Calculated properties

HSE06 on r²SCAN geometries run on amorphous mixed oxide of indium, gallium and zinc in the atomic proportions 3:2:1, Ga atom (bonded to 4 O; 3.41 Å from the defect) at an O vacancy (charge 0; the missing O was bonded to 2 In and 1 Ga; nearest metals In at 1.8 Å, In at 2.3 Å, Ga at 2.6 Å, Ga at 3.0 Å and Ga at 3.3 Å) (remark: such values missed their lab check; a learned potential made the glass; it may ionize in a larger cell; the sign means little, as η is near 1) finished: quadrupole coupling C_Q of ⁷¹Ga = -9.4 MHz
optB86b-vdW run on 5-layer stack of BN in Ab Bc Ca Ab Ca stacking, site order: bottom to top, uppercase = anion (remark: not checked against measurements) finished: spacing between the facing atomic planes of layers 1 and 2 (from the bottom) = 3.258 Å, spacing between the facing atomic planes of layers 2 and 3 (from the bottom) = 3.250 Å, spacing between the facing atomic planes of layers 3 and 4 (from the bottom) = 3.250 Å, spacing between the facing atomic planes of layers 4 and 5 (from the bottom) = 3.258 Å
r2SCAN meta-GGA run on non-crystalline InGaZnO4, O vacancy (charge +1; the missing O was bonded to 1 In, 1 Ga and 1 Zn; nearest metals Ga at 1.7 Å, Zn at 2.1 Å, In at 2.2 Å, Zn at 2.8 Å and Zn at 3.0 Å) (remark: not checked against measurements; a learned potential made the glass; this form is never the stable one in HSE06) finished: standard deviation of the whole ESR pattern from In, Ga and H hyperfine splittings = 74.2 mT, standard deviation of the whole ESR pattern from In, Ga and H hyperfine splittings (without the nucleus that adds most) = 35.8 mT, participation ratio of the spin (as a share of a cell of about 170 atoms) = 0.047
r²SCAN+rVV10 run on an adatom of Ti on free-standing monolayer 2H-WSe2 (remark: the same atoms are lower as another defect; not checked against measurements) finished: formation energy when neutral (from hcp Ti) = 3.32 eV
LAK ΔSCF on r²SCAN geometries run on amorphous mixed oxide of indium, gallium and zinc in the atomic proportions 4:2:3, In atom (neighbours O at 2.12, 2.12, 2.22, 2.23 and 2.41 Å; H at 1.78 Å; nearest metal Ga at 3.33 Å; 1.78 Å from the defect) at an O vacancy holding two H (charge 0; as two H on metals; the missing O was bonded to 3 In; nearest metals In at 2.0 Å, In at 2.2 Å, In at 2.3 Å, Ga at 3.0 Å and Zn at 3.1 Å) (remark: not checked against measurements; a learned potential made the glass) finished: core-level In 3d binding-energy shift (relative to its element's mean in the defect-free film) = 0.00 eV
r²SCAN+rVV10 run on short-circuited SrRuO3/PbTiO3/SrRuO3 (001) capacitor with a tetragonal P4mm film and SrO-terminated electrodes, 9 cation planes thick, ending in TiO2, cubic perovskite SrRuO3 strained to fit the film, abrupt single-domain model, polarity named as it started, at the interface that the polarization points toward (remark: not checked against measurements; the film lost most of its polarization as it relaxed) finished: areal density of contacts from the film's Ti to the electrode's O = 6.6 per nm², shortest length of contacts from the film's Ti to the electrode's O = 1.93 Å, mean length of contacts from the film's Ti to the electrode's O = 1.93 Å, areal density of contacts from the film's O to the electrode's Sr = 26.6 per nm², shortest length of contacts from the film's O to the electrode's Sr = 2.73 Å, mean length of contacts from the film's O to the electrode's Sr = 2.73 Å
transition-state theory on rev-vdW-DF2//r²SCAN+rVV10 run on bare NiSi(010) slab cut from the Pnma cell with b as its shortest edge, reaction BuSH → SBu* + H* (by S-H scission; BuSH = butanethiol), 1.13 nm² supercell, gas pressure 10 Pa (remark: this method missed its lab check on sticking probabilities; assumes that the H is carried off; the slab has a lower form) finished: log10 of the net rate per site in s⁻¹, ignoring competing reactions (150 °C) = 4.4, log10 of the net rate per site in s⁻¹, ignoring competing reactions (250 °C) = 4.4, log10 of the net rate per site in s⁻¹, ignoring competing reactions (350 °C) = 4.3, log10 of the net rate per site in s⁻¹, ignoring competing reactions (450 °C) = 4.3
HSE06-D3(BJ)//r²SCAN+rVV10 with a ωB97M-V cluster correction run on (101)-oriented α-cristobalite SiO2 with 4.9 single surface silanol groups per square nanometer, etch step (*O)3Si(CH3) + H(g) → (*O)3Si(CH2•) + H2(g) (H• taking H), 1.63 nm² supercell (remark: r2SCAN+rVV10 missed its lab check on barriers; semilocal DFT tends to lower or remove radicals' barriers) finished: activation barrier (from the adsorbed state) = 0.51 eV, transition-state energy (relative to the separated reactants) = 0.49 eV, reverse barrier (from the adsorbed products) = 0.52 eV, overall barrier (largest rise from any state to a later one, desorption included) = 0.51 eV
HSE06 hybrid DFT run on 3C-SiC (space group F-43m), O on C's site next to a vacancy of C, 3C polytype, charge +1, spin 1/2, about Cs symmetry, nucleus: C with 4 Si at 1.86 to 1.91 Å, 1.88 Å from the atom with the most spin, mean of 2 alike finished: isotropic ¹³C hyperfine coupling a = 11.6 MHz, axial ¹³C hyperfine coupling b (A∥ = a + 2b) = 2.16 MHz, net spin on the atom (in its Voronoi cell) = 0.020 electrons, net s spin on the atom (in its PAW sphere) = 0.002 electrons, net p spin on the atom (in its PAW sphere) = 0.010 electrons
transition-state theory on optB88-vdW//r²SCAN+rVV10 run on Si(100)-(2×1):OH,H (one pair per dimer, OH confined to one side of the dimer row), reaction O-H* + MoO2Cl2 → O-MoO2Cl* + HCl at a full inhibitor layer of (dimethylamino)trimethylsilane (bound by SiMe3(NMe2) + H* → SiC3H9* + C2H7N; 3.4 per nm²), less one molecule per cell,, 1.18 nm² supercell, gas pressure 10 Pa (remark: not checked against measurements; an unconfirmed saddle; with estimated vibrations) finished: Arrhenius activation energy of the reaction from the adsorbed state (400 °C) = 0.87 eV, log10 of the rate constant of the reaction from the adsorbed state in s⁻¹ (400 °C) = 6.7, log10 of the reaction probability per collision (400 °C) = -4.8
HSE06 (relaxed in HSE06) run on N on O's site in amorphous In-Zn oxide (In:Zn = 1:2), at an O site originally bonded to Zn at 1.88 Å, In at 2.03 Å, In at 2.05 Å (remark: a learned potential made the glass; not checked against measurements, and a related check on crystals missed; one site in one model) finished: transition level below conduction band (+1/0) = 0.80 eV, transition level below conduction band (0/-1) = 0.76 eV, transition level above valence band (+1/-1) = 1.31 eV, transition level above valence band (+1/0) = 1.29 eV, transition level above valence band (0/-1) = 1.34 eV
rev-vdW-DF2//r²SCAN+rVV10 run on Cl-terminated (-111) surface of monoclinic HfO2 with 9.2 Cl atoms per nm², reaction HfH3* + Cl* → Hf vacancy + HfH3Cl(g) at a top Hf atom (originally bonded to 4 O and 3 Cl), surface unit cell of 1.31 nm² (remark: not checked against measurements; includes the strain of a crowded layer; may include a rearrangement of the surface) finished: desorption energy of the etch product = 5.14 eV
rev-vdW-DF2//r²SCAN+rVV10 run on pristine Cu(111), MoCl5 adsorbed on a full inhibitor layer of butylphosphonic acid (bound by BuPO3H2 → PC4H10O3* + ½ H2; 5.4 per nm²), 1.48 nm² surface unit cell (remark: not checked against measurements; the adsorbed precursor is ionized, so this holds only at about one per cell) finished: molecular adsorption energy (negative if bound) = -0.75 eV
HSE06 hybrid DFT run on α-Al2O3 (space group R-3c), P on Al's site, in its lowest form at each charge (remark: not checked against measurements) finished: change in formation energy at a hydrostatic volume change of -1.5% (charge 0) = 177 meV, change in formation energy at a hydrostatic volume change of +1.5% (charge 0) = -178 meV, change in formation energy at -2% biaxial strain in the (001) plane (charge 0) = 122 meV, change in formation energy at +2% biaxial strain in the (001) plane (charge 0) = -168 meV, change in formation energy at -1% strain under uniaxial stress along [100] (charge 0) = 23 meV, change in formation energy at +1% strain under uniaxial stress along [100] (charge 0) = -28 meV
scalar-relativistic r²SCAN run on Cr–Ru pair (neutral atoms, isolated), lowest state found, positive when the dipole vector (− to +) points toward Ru finished: dipole moment (0.25 Å apart) = -0.44 D, dipole moment (0.3 Å apart) = 2.19 D, dipole moment (0.35 Å apart) = 0.75 D, dipole moment (0.4 Å apart) = -0.73 D, dipole moment (0.45 Å apart) = -2.19 D, dipole moment (0.5 Å apart) = 0.94 D
optB88-vdW//rev-vdW-DF2 run on surface reaction PtCl2(CO)2(ads) + H(ads) → PtCl(CO)2(ads) + HCl(ads) on Si-terminated PtSi(011) (lattice parameters b < a < c) (remark: this method puts whole depositions too far uphill; a pose with a barely broken bond is lower; a bond is so stretched that an adsorbate may be little more than its pieces) finished: reaction energy (each species adsorbed separately) = 0.68 eV
PBE0-D3(BJ)/SMD//B3LYP-D4 with no outer waters run on [Ru(H2O)6]³⁺(aq) + CH5N(aq) ⇌ [Ru(CH5N)(H2O)5]³⁺(aq) + H2O, ligand, in any protonation state: methylamine (remark: the same calculation in ωB97M-V/SMD missed its lab check; the method's mean absolute error on like measurements is 8.8 log units) finished: log10 of the binding constant at 25 °C = 12.7
optB88-vdW//r²SCAN+rVV10 run on pristine Ru(0001), reaction RuO4 → RuO3* + O* at a full inhibitor layer of butylamine (bound by BuNH2 → C4H10N* + ½ H2; 2.5 per nm²), 1.57 nm² surface unit cell (remark: not checked against measurements; its electronic state is in doubt) finished: reaction energy (from the separated reactants to the adsorbed products) = -4.44 eV
rev-vdW-DF2 run on CH2OH* dissociation into CH2* and OH* on Ir(211) (remark: not checked against measurements) finished: reaction energy (each species adsorbed separately) = -0.84 eV
HSE06 on r²SCAN geometries run on non-crystalline In2O3, O atom (bonded to 3 In; 2.75 Å from the defect) at interstitial H (charge +1; as a hydroxyl; nearest metals In at 2.7 Å, In at 2.7 Å, In at 2.7 Å, In at 2.8 Å and In at 2.9 Å) (remark: such values missed their lab check; a learned potential made the glass) finished: quadrupole coupling C_Q of ¹⁷O = 2.49 MHz
LAK with a full core hole on r²SCAN geometries run on non-crystalline Ga2O3, O atom (neighbours Ga at 1.85 Å (which has 4 O), Ga at 1.85 Å (4 O), Ga at 2.02 Å (5 O)), defect-free, melt-quenched sample 2, broadened by 1 eV, energy scale aligned to the experimental peak of ZnO (remark: not checked against measurements; a learned potential made the glass) finished: peak cross-section of the O K-edge absorption (1st of 2 peaks) = 1.43 Mb, peak cross-section of the O K-edge absorption (2nd of 2 peaks) = 0.66 Mb
r²SCAN+rVV10 run on polar orthorhombic (Pca21) ZrO2 with Si on 6.25% of the cation sites, (111) film at -2% biaxial strain, one quasi-random Zr30Si2O64 cell (remark: not checked against measurements; the polar phase is strongly distorted) finished: lattice constant a = 5.264 Å, lattice constant b = 5.016 Å, lattice constant c = 5.038 Å
HSE06 on r²SCAN geometries run on amorphous mixed oxide of indium, gallium and zinc in the atomic proportions 1:1:4, Zn atom (neighbours O at 1.91 and 1.93 Å; H at 1.64 Å; nearest metal Zn at 2.57 Å; 1.64 Å from the defect) at an O vacancy holding one H (charge -1; as H on metal; the missing O was bonded to 4 Zn; nearest metals Zn at 1.1 Å, Zn at 1.6 Å, Zn at 2.2 Å, Zn at 3.2 Å and Zn at 3.3 Å) (remark: such values missed their lab check; a learned potential made the glass; metals trap two of the electrons, and in HSE06 such forms are almost never as stable as charge +1; includes a lasting rearrangement of the glass) finished: quadrupole coupling C_Q of ⁶⁷Zn = 33.7 MHz, field-gradient asymmetry η = 0.05
DD-PBE0 run on interstitial oxygen in amorphous indium gallium zinc oxide (In:Ga:Zn = 1:3:6), site hosting a peroxide anion at net defect charge 0, cation–O distances 1.88 Å (Ga) and 2.04 Å (Zn) for one atom, 1.99 Å (Ga) and 2.00 Å (Zn) for the other (remark: a learned potential made the glass; not checked against measurements, and a related check on crystals missed; a single hole may be bound too weakly; one site in one model; a lower form of another sort isn't counted) finished: transition level below conduction band (0/-1) = 0.85 eV, transition level below conduction band (-1/-2) = 2.20 eV, transition level above valence band (0/-1) = 2.84 eV, transition level above valence band (-1/-2) = 1.49 eV